We ran HSE06 on r²SCAN geometries on an O atom (bonded to 2 Ga and 1 Zn; 2.96 Å from the defect) at an O vacancy holding one H (charge +1; as H on metal; the missing O was bonded to 1 In, 1 Ga and 2 Zn; nearest metals Ga at 1.9 Å, In at 2.3 Å, Zn at 2.6 Å, Zn at 3.1 Å and In at 3.6 Å) in amorphous InGaZnO4 (remark: such values missed their lab check; a learned potential made the glass; includes a lasting rearrangement of the glass; the sign means little, as η is near 1) and found that its ¹⁷O NMR quadrupolar coupling parameter C_Q is 4.28 MHz.